alpha-quartz silica, Ir in an interstitial position (Ir_{i}), charge 0, spin 1/2, about C1 symmetry, nucleus: O with 2 Si at 1.61 to 1.63 Å, 2.91 Å from the atom with the most spin; r2SCAN on HSE06 geometries; eQV_zz/h at the ¹⁷O nucleus -5.27 MHz; spin density integrated over the atom's Voronoi cell 0.018 electrons
argutite (germanium dioxide), Tc-for-Ge substitution (Tc_{Ge}), charge +1, spin 1, about C2h symmetry, nucleus: O with 3 Ge at 1.88 to 1.91 Å, 3.45 Å from the atom with the most spin, mean of 4 alike; r2SCAN on HSE06 geometries (remark: the ground state is unsure); eQV_zz/h at the ¹⁷O nucleus 7.92 MHz; spin density integrated over the atom's Voronoi cell 0.008 electrons